First-principles data

formula & symmetry & case & functional & calculated smallest direct gap [eV] \\
\hline
tetragonal PbSnSe$_2$ (100) & P4/nmm & 6.5 Å thick layer & hybrid DFT (HSE06) & 1.099 \\
monoclinic TeSe$_2$ & C2/m & 2D slab, number of layers: 3 & HSE06+D3 & 2.016 \\
monoclinic InAl$_2$N$_3$ (010) & Cc & 4.9 Å thick layer & hybrid DFT (HSE06) & 1.970 \\
BeZnS$_2$ & - & (010) thin film, ~12 Å thick ({10-10} of the parent hexagonal lattice) & HSEsol & 4.297 \\